Calculations on a polar o-phase (Pca21) HfO$_2$ (011) film with 8 layers of metal ions and vacuum on both sides (polar axis c, with 1 × (OH⁻ added on the positive face and H⁺ added on the negative face) per 37 Å² cell) with LDA on r2SCAN+rVV10 geometries (remark: not checked against measurements) yield a γ$_{surf}$ (mean of both faces, relative to the crystal and free H2O at 0 K) of 1.3 J/m², an E − E$_{ref}$ (ref.: bulk monoclinic P21/c with isolated H$_2$O at 0 K) of 427.3 meV per cation and a bulk energy difference ΔE, parent phase minus monoclinic (P21/c) phase of 48.6 meV per cation.
Calculations on a free-standing (011) film of 4 cation layers cut from polar orthorhombic (Pca21) ZrO2 (polar axis c, with 1 × (OH⁻ added on the positive face and H⁺ added on the negative face) per 38 Å² cell) with one-shot HSE06 on r2SCAN+rVV10 orbitals and geometries (remark: not checked against measurements) yield a γ$_{surf}$ (mean of both faces, relative to the crystal and free H2O at 0 K) of 0.9 J/m², an E − E$_{ref}$ (ref.: bulk monoclinic P21/c with isolated H$_2$O at 0 K) of 620.1 meV per cation and a bulk energy difference ΔE, parent phase minus monoclinic (P21/c) phase of 62.4 meV per cation.
Calculations on an unsupported 6-cation-layer Hf$_{0.5}$Zr$_{0.5}$O$_2$ (100) slab cleaved from the centrosymmetric orthorhombic Pbcn phase (indexed on a 4.9 × 5.7 × 5.2 Å cell, Hf and Zr in alternate planes, in-plane lattice relaxed, with areas as cut, bare) with LDA on r2SCAN+rVV10 geometries (remark: not checked against measurements) yield a γ$_{surf}$ (mean of both faces) of 2.0 J/m², an energy with respect to the bulk monoclinic (P21/c) phase of 822.7 meV per cation, a bulk energy difference ΔE, parent phase minus monoclinic (P21/c) phase of 194.4 meV per cation and a size of the vacuum-level shift from one face to the other of 0.00 eV.